substrate-free cubic CeO2 film (Fm-3m fluorite phase, (100) orientation, 6 cation layers), H2O coverage of 4 per 29 Å² on each side by HSE06 on r²SCAN+rVV10 geometries (remark: not checked against measurements) => energy relative to the bulk cubic (fluorite, Fm-3m) phase and free H2O at 0 K -164.8 meV per cation